Computed values

Task: estimate the r2SCAN meta-GGA result for monoclinic ordered TaRuSi0.5Ge0.5 (Pm).
Answer: V/N 15.1 Å3/atom

Task: estimate the DFT (PBEsol) result for rhombohedral Y2AlCo3 (R-3m).
Answer: V/N 15.4 Å3/atom

Q: What does DFT (PBEsol) give for EuPdGe3 (I4mm)?
A: The V/N is 19.5 Å3/atom.

Q: What does DFT (PBEsol) give for GaSb (Fm-3m)?
A: The V/N is 23.1 Å3/atom.

Q: What does rVV10 give for cubic krypton (Fm-3m)?
A: The V/N is 42.2 Å3/atom.

Q: What does PET-MAD-S 1.6 (machine-learned potential) give for monoclinic PbCdSn2Se4 (P2)?
A: The V/N is 27.2 Å3/atom.

Task: estimate the DFT (PBEsol) result for rhombohedral tin sesquiselenide (R-3).
Answer: V/N 27.7 Å3/atom

Task: estimate the DFT (PBEsol) result for rhombohedral ordered Hg0.5Zn0.5O (R-3m) ((10-10)-plane biaxial strain: -1.6%) (remark: doubtful: a label or description may not fit the structure that was computed).
Answer: V/N 13.0 Å3/atom